O interstitial near the amorphous Al2O3/amorphous SiO2 interface (a-Al2O3 side, 4.7 Å from interface 1, nearest neighbors 2 Al and 1 O (q = +1), 3 Al (q = -2)) was studied in TASK (remark: one site in one model; a metastable level in HSE06; includes a wider rearrangement of the stack; not converged with the cell's size; the same calculation in HSE06 missed its lab check), where its Fermi level above the amorphous Al2O3 VBM at which charge states 0 and -1 have equal formation energy equals 1.29 eV.